{"compound": "intermetallic CrPt₃", "space_group": "Pmmn, No. 59", "method": "DFT (r2SCAN)", "remark": "not the ground state; doubtful: it includes the strain energy of another functional's geometry", "formation energy per atom [eV per atom]": -0.2}
{"compound": "ordered Hf₀.₅Zr₀.₅IrCoIn", "space_group": "P4̄m2, No. 115", "system": "(001)-plane biaxial strain: -0.8%", "method": "SevenNet-0 (machine-learned potential)", "strain energy Es [meV/atom]": 0.286, "mean in-plane stress (negative in compression) [GPa]": -0.322}
{"compound": "MgLa₂HfO₆ (magnesium lanthanum hafnium oxide)", "space_group": "R3̄, No. 148", "method": "RS-DDH", "calculated energy band gap [eV]": 6.8}
{"compound": "HgF", "space_group": "I4/mmm", "system": "at 1.5 GPa", "method": "evGW0@PBEsol", "calculated energy band gap [eV]": 3.0}
{"compound": "intermetallic MgAu₂Ga", "space_group": "Fm3̄m, No. 225", "system": "(001) in-plane biaxial strain of +2.4%, no out-of-plane cell relaxation", "method": "DFT (r2SCAN)", "⟨dNN⟩ [angstrom]": 2.848, "shortest Mg–neighbor distance in the first coordination shell [angstrom]": 2.848, "largest Mg–ligand distance in the first coordination shell [angstrom]": 2.848}
{"compound": "Zr₆In₂N (zirconium indium nitride)", "space_group": "P4/mmm, No. 123", "method": "vdW-DF3-opt1", "calculated energy band gap [eV]": 0.0}
{"compound": "intermetallic Nb₄ReMo", "space_group": "Cmmm, No. 65", "system": "under 3 GPa", "method": "DFT (r2SCAN)", "average DOS within approximately ±0.2 eV of the Fermi level [states/eV per atom]": 0.555}
{"compound": "intermetallic Pt₂Au₃", "space_group": "R3̄m, No. 166", "system": "under 4 GPa", "method": "rMS-RPBEl", "average DOS within approximately ±0.2 eV of the Fermi level [states/eV per atom]": 0.441}
{"compound": "Ba₂ZnF₆ (barium zinc fluoride)", "space_group": "I4/mmm, No. 139", "system": "(110)-plane biaxial strain: -1%", "method": "AM05", "calculated energy band gap [eV]": 5.2}
{"compound": "MoCrSb₄ (molybdenum chromium antimonide)", "space_group": "Cm, No. 8", "system": "(001) in-plane biaxial strain of +2.4%, no out-of-plane cell relaxation", "method": "HISS", "average DOS within approximately ±0.4 eV of the Fermi level [states/eV per atom]": 0.309, "maximum site-projected spin moment [μB]": 3.809}
{"compound": "V2MoPb", "space_group": "Ama2", "method": "TASK", "optical reflectance for 589 nm light [%]": 61.20, "refractive index n (λ = 589 nm)": 3.909, "extinction coefficient at 589 nm": 4.025, "refractive index n (λ = 193 nm)": 1.802, "extinction coefficient at 193 nm": 2.152}
{"compound": "ZnTa2O6", "space_group": "C2", "system": "+2.4% biaxial strain in the (001) plane, other dimensions held", "method": "HSE06+BSE", "EB of the lowest-lying direct exciton [eV]": 0.912, "spectral position of the lowest-energy bright exciton [eV]": 4.909, "RI at 589 nm (incl. excitons)": 2.159}
{"compound": "TlAsH₄", "space_group": "C2, No. 5", "method": "PET-OMat-S (machine-learned potential)", "lowest q = 0 optical phonon frequency ν_opt (minus sign if imaginary) [1/cm]": -152.8}
{"compound": "Co₄Y₂Si₃P", "space_group": "P4mm, No. 99", "system": "+1% uniaxial deformation along [110]", "method": "PET-OMat-S (machine-learned potential)", "cell volume per atom [Å3/atom]": 14}
{"compound": "La₆GdSe₈ (lanthanum gadolinium selenide)", "space_group": "Fm3̄m, No. 225", "method": "DFT-PBEsol", "maximum site-projected spin moment [μB]": 6.867, "Poisson's ratio from the Hill-averaged bulk and shear moduli": 0.276, "vL (polycrystal) [km s⁻¹]": 4.210, "speed of sound (shear waves, polycrystal) [km s⁻¹]": 2.341, "ΘD (elastic) [K]": 253.5}
{"compound": "intermetallic MoPtGa", "space_group": "Cmmm, No. 65", "system": "+1% uniaxial deformation along [100]", "method": "HISS+SOC", "average DOS within approximately ±0.2 eV of the Fermi level [states/eV per atom]": 0.400}
{"compound": "AlGa₂B₂Sb₅", "space_group": "R3m, No. 160", "method": "PET-MAD-S 1.6 (machine-learned potential)", "cell volume per atom [Å3/atom]": 24}
{"compound": "intermetallic TiRhPtCu", "space_group": "Pmmm, No. 47", "system": "under 1.5 GPa", "method": "r2SCAN+D3(BJ)-ATM", "cell volume per atom [Å3/atom]": 14}
{"compound": "europium hydride chloride (EuHCl)", "space_group": "P4/nmm, No. 129", "method": "hybrid DFT (HSE06)", "maximum site-projected spin moment [μB]": 6.815}
{"compound": "ordered Ba₀.₅Sr₀.₅Tl₂Se₂", "space_group": "P2/m, No. 10", "method": "DFT (LDA)", "reciprocal of the direction-averaged inverse hole effective mass [m₀]": 0.330}
{"compound": "Zr2PdMn3Al2", "space_group": "P3m1", "system": "-0.8% biaxial strain in the (10-10) plane", "method": "SevenNet-0 (machine-learned potential)", "strain energy Es [meV/atom]": 1.192, "mean in-plane stress (negative in compression) [GPa]": -1.523}
{"compound": "Ga2Al2B3P7", "space_group": "R3m", "method": "MACE-MPA-0 (machine-learned potential)", "bulk elastic modulus [GPa]": 100}
{"compound": "Si₃Bi₄", "space_group": "P4̄3m, No. 215", "method": "DFT-PBEsol", "cell volume per atom [Å3/atom]": 30}
{"compound": "KFeAlH₆ (potassium iron aluminum hydride)", "space_group": "P312, No. 149", "system": "cell parameters taken from KOsAlH₆", "method": "DFT (r2SCAN)", "average electron effective mass [m₀]": 1.41}
{"compound": "carbonyl sulphide (COS)", "space_group": "R3m, No. 160", "method": "r2SCAN+D3(BJ)", "c-axis length [angstrom]": 5.846, "calculated density [g/cm³]": 1.597, "⟨dNN⟩ [angstrom]": 1.292, "observed": "a = 6.21, c = 5.87 Å (F0_2, below 135 K)"}
{"compound": "ordered In₀.₅Ga₀.₅S₀.₅Se₀.₅", "system": "isolated sheet, biaxial in-plane strain ε = +0.75%", "method": "DFT (r2SCAN)", "remark": "doubtful", "ionization potential [eV]": 5.7}
{"compound": "intermetallic Cu₄Al₃Sn₃", "space_group": "P3m1, No. 156", "method": "DFT-PBEsol", "remark": "doubtful", "average DOS within approximately ±0.2 eV of the Fermi level [states/eV per atom]": 0.269}
{"compound": "ordered In₀.₅Ga₂.₅BP₄", "space_group": "R3m, No. 160", "method": "hybrid DFT (HSE06)", "calculated energy band gap [eV]": 0.8}
{"compound": "In₂CdSiO₆", "space_group": "R3, No. 146", "system": "+4.5% strain along the [0001] axis, no transverse cell relaxation", "method": "evGW0@r2SCAN", "calculated minimum vertical band gap [eV]": 2.614}
{"compound": "LiAgHgSiSe4", "space_group": "Pc", "method": "DFT-PBEsol", "a-axis length [angstrom]": 6.794, "b-axis lattice constant [angstrom]": 7.177, "c-axis length [angstrom]": 10.51, "calculated density [g/cm³]": 5.591, "⟨dNN⟩ [angstrom]": 2.396, "conventional unit cell angle β [deg]": 130.2}
{"compound": "Cs₂LiCrH₆ (cesium lithium chromium hydride)", "space_group": "P3̄m1, No. 164", "method": "WC", "cell volume per atom [Å3/atom]": 16}
{"compound": "C₆H₈Ga₂O₄", "space_group": "P1̄, No. 2", "method": "HSE06+D3(BJ)", "remark": "doubtful", "reciprocal of the direction-averaged inverse hole effective mass [m₀]": 1.207}